B-doped PdGe(001)/Ge(111) interface (B on Ge site), 1.2×10¹⁴ cm⁻² | HSE06 (remark: a coarse k-mesh; an idealized interface; the same calculation in r2SCAN failed its lab check) | change in n-type Schottky barrier height (doped − undoped): 0.15 eV